Simulation summary

r2SCAN gives the (130) surface of Ba4LaO4N [I4] a surface energy of 0.4 J/m2.
r2SCAN gives the (20-21) surface of AsTi [P63/mmc, hexagonal] a surface energy of 1.2 J/m2.
r2SCAN predicts that the (211) surface of HfNaNbO6Sr [F-43m, cubic] has a surface energy of 1.4 J/m2.
r2SCAN gives the (211) surface of Th3Ni3As4 [I-43d] (no spin) (remark: may be polar) a surface energy of 1.5 J/m2.
r²SCAN+rVV10 predicts that the (10-14) surface of ClCuO2Sr2 [R-3m, rhombohedral] has a surface energy of 0.7 J/m2.
r²SCAN+rVV10 gives the (10-11) surface of Li2Si [R-3m, rhombohedral] a surface energy of 0.6 J/m2.
r2SCAN gives the (111) surface of L12 Rh3Ti a surface energy of 2.3 J/m2.
r²SCAN+rVV10 predicts that the (001) surface of Ag2CdSiSe4 [I-42m] has a surface energy of 0.4 J/m2.
r²SCAN+rVV10 predicts that the (110) surface of Ag2Se2SnTe [Cmc21, orthorhombic] has a surface energy of 0.4 J/m2.
r2SCAN gives the (01-15) surface of La4N3S [R-3m, rhombohedral] a surface energy of 0.8 J/m2.
r2SCAN predicts that the (100) surface of AlCa10NbO50Si10Ti8 [P-1, triclinic] (remark: perhaps lowered by a distortion) has a surface energy of 1.1 J/m2.
r²SCAN+rVV10 predicts that the (20-21) surface of InNZr2 MAX phase has a surface energy of 1.8 J/m2.
r2SCAN gives the (111) surface of NbTc2Ti [Fm-3m, cubic] a surface energy of 3.1 J/m2.
r²SCAN+D4 gives the (302) surface of N4Zr3 [Pnma, orthorhombic] (remark: may be polar) a surface energy of 2.0 J/m2.
r2SCAN gives the (111) surface of Cu4LiTh [F-43m, cubic] a surface energy of 1.3 J/m2.
r2SCAN predicts that the (11-20) surface of Hf4InRu5 [R-3m, rhombohedral] has a surface energy of 2.4 J/m2.
r2SCAN gives the (001) surface of ZrNiGe2 [Pbam] (no spin) a surface energy of 1.4 J/m2.
LDA predicts that the (100) surface of Ge7Pb [P-43m, cubic] has a surface energy of 0.8 J/m2.
RPBE gives the (010) surface of Bi2In5Te [Cm, monoclinic] a surface energy of 0.1 J/m2.
r²SCAN+rVV10 gives the (221) surface of NZr2 [P42/mnm, tetragonal] a surface energy of 2.5 J/m2.
r2SCAN gives the (10-10) surface of Al7Ca3Cu2 [R-3m, rhombohedral] a surface energy of 1.1 J/m2.
r2SCAN gives the (10-13) surface of GaHf4N3 [P63/mmc, hexagonal] a surface energy of 2.0 J/m2.
r2SCAN gives the (10-11) surface of Fe7Mn6 [R3m, rhombohedral] a surface energy of 2.3 J/m2.
r2SCAN predicts that the (10-10) surface of MgNiSc [P-62m, hexagonal] (NM calculation) has a surface energy of 1.3 J/m2.